Crystal; Case; Functional; Remark; log10 of the reactive sticking probability at 300 °C, assuming no blocking by the layer
elementary step HCOOH(ad) → HCOO(ad) + H(ad) on acac-modified Ir(111) (ligand density 1.9 nm⁻²); 1.61 nm² cell, acac: acetylacetonate; harmonic transition-state theory on rev-vdW-DF2; "this method missed its lab check on clean surfaces' barriers; any barrier to entering the layer is left out"; -0.1
the reaction MoCl5* → MoCl4* + Cl* on Mo(321) precovered with 7.2 CH3 per nm²; 1.11 nm² cell; harmonic transition-state theory on RPBE//rev-vdW-DF2; "the layer rearranges into a higher form than its reference, and a lower one may exist; the search may have missed a lower arrangement of the layer; may be too fast, as any rise to the separated fragments isn't counted"; -16.4